DFT results

O vacancy occupied by a single H atom in amorphous In-Ga-Mg-O (In:Ga:Mg = 1:1:1), n = 12 electron-trap sites, EF = E_CBM by DD-PBE0 (remark: a learned potential made the glass; not checked against measurements) => proportion of sites with equilibrium charge state -1 83 %, proportion of sites with equilibrium charge state +1 17 %